Simulation summary

- SnPb3Te4 (R3m), lithium atom occupying a tin lattice site (Li(Sn)), substitution level 1/4: PET-OMAD-S (machine-learned potential) substitution energy -0.77 eV
- Cd3ZnS2Se2 (Pm), In substituting for Cd (site 3 of 3), 1 in 12: MACE-MPA-0 (machine-learned potential) substitution energy 0.51 eV
- HfNbS4 (P-3m1), vanadium atom occupying a niobium lattice site, substitution level 1/4: LDA (remark: doubtful) substitution energy 0.74 eV
- BiSb2Te3 (P3m1), chlorine atom occupying a tellurium lattice site (Cl(Te)) (site 2 of 6), substitution level 1/18: MACE-MPA-0+D3(BJ) (machine-learned potential) substitution energy -0.73 eV
- perovskite potassium trifluoronickelate, thallium atom occupying a potassium lattice site (Tl(K)), substitution level 1/6: LDA (remark: doubtful: it includes the strain energy of another functional's geometry) substitution energy 2.70 eV
- AuInGa (F-43m), aluminum atom occupying an indium lattice site (Al(In)), substitution level 1/8: PET-OMAD-S (machine-learned potential) substitution energy -0.37 eV
- Cd2ZnTe3 (P3m1), Li substituting for Zn, 1 in 4: SevenNet-l3i5+D3(BJ) (machine-learned potential) substitution energy -0.74 eV
- Sn6Ge3Si5 (P1), magnesium atom occupying a tin lattice site (Mg(Sn)) (site 5 of 6), substitution level 1/12: LDA (remark: doubtful: it includes the strain energy of another functional's geometry) substitution energy 0.67 eV
- ordered Sn0.25Si0.25Ge0.5 (R3m), boron atom occupying a silicon lattice site (B(Si)), substitution level 1/7: PBE substitution energy 1.09 eV
- pyrochlore lanthanum dititanate, niobium atom occupying a titanium lattice site (Nb(Ti)), substitution level 1/8: PET-OMat-S (machine-learned potential) substitution energy 1.02 eV
- SnSSe (P3m1), bismuth atom occupying a selenium lattice site (Bi(Se)) (site 1 of 2), substitution level 1/8: PET-OMAD-S+D3(BJ) (machine-learned potential) substitution energy 1.15 eV
- LaYAlGaO6 (R3), cadmium atom occupying an aluminum lattice site (Cd(Al)), substitution level 1/4: r2SCAN (remark: doubtful: it includes the strain energy of another functional's geometry) substitution energy 8.54 eV